Calculations on the reaction Ru(chd)(CO)2* + H2 → Ru(chd)(CO)2(H2) (which leaves the surface) on amorphous SiO2 with 4.1 OH per nm², carrying the product of Ru(chd)(CO)3 → Ru(chd)(CO)2* + CO (1.45 nm² cell, gas at 10 Pa) with transition-state theory on optB88-vdW//r2SCAN+rVV10 (remark: not checked against measurements; one patch of a glass that a learned potential made; the precursor's own reaction is doubtful; the slab has a lower form) yield an E$_a$ for desorption of the gaseous product (Arrhenius, 250 °C) of 0.75 eV and a lg(k$_{des}$/s⁻¹) for gaseous product desorption, T = 250 °C of 10.6.
With transition-state theory on ωB97M-V//r2SCAN+rVV10, we obtain for the reaction OH* + BuSH → SBu* + H2O (BuSH = butanethiol) on β-Si$_3$N$_4$(0001) surface terminated with 6.0 OH nm⁻² and 6.0 NH nm⁻² (1.50 nm² periodic slab, gas held at 10 Pa) (remark: not checked against measurements; the slab has a lower form) an E$_a$ for desorption of the gaseous product (Arrhenius, 250 °C) of 0.33 eV and a lg(k$_{des}$/s⁻¹) for gaseous product desorption, T = 250 °C of 12.9.